Calculated properties

Formula	Theory	Remark	ΔE<sub>rxn</sub> (species adsorbed separately) [eV]
CHCHCCH* fragmentation step giving C<sub>2</sub>H<sub>2</sub>* + CHC* on an Ir(100) slab	optB88-vdW//rev-vdW-DF2	not checked against measurements	-0.25